First-principles data

formula, case, theory, remark, result
a-Nb0.8Sr0.2O1.6N0.4/GaN heterojunction, -, r2SCAN with hybrid band edges, a learned potential made the glass; this method failed a lab check: barrier for electrons, "conduction band offset (CBO, Nb0.8Sr0.2O1.6N0.4 minus GaN) 0.758 eV"
film of Ta2Si on Si(111), -, r2SCAN with HSE06 band edges, this method failed its lab check, n-SBH 0.52 eV; p-SBH 0.60 eV
Y3Ge5(0001)/Ge(111) interface, -, HSE06, an idealized interface; the same calculation in r2SCAN failed its lab check, n-type Schottky barrier height 0.11 eV; barrier height for hole injection from the contact 0.64 eV
LaCuO2(01-12) covered by cubic La(111), -, r2SCAN+rVV10 with HSE06 band edges, this method failed a lab check: a barrier's change between two metals on one substrate, n-SBH 1.01 eV; p-SBH 2.80 eV
Ga in place of Si at the interface of Ag(111) on Si(111), 1.95×10¹⁴ per cm², HSE06, another sort of site lies lower; an idealized interface; the same calculation in r2SCAN failed its lab check, n-type Schottky barrier height 0.87 eV; barrier height for hole injection from the contact 0.28 eV
YS on CdSe(10-10), -, r2SCAN with HSE06 band edges, this method failed its lab check, n-SBH -0.28 eV; p-SBH 1.70 eV
CaZrO3(010) covered by ZrIr3(100), -, r2SCAN+rVV10 with HSE06 band edges, this method failed a lab check: a barrier's change between two metals on one substrate, n-SBH 2.43 eV; p-SBH 3.20 eV
CuAl on H-terminated diamond(110), -, r2SCAN with HSE06 band edges, this method failed its lab check, n-SBH 4.92 eV; p-SBH 0.38 eV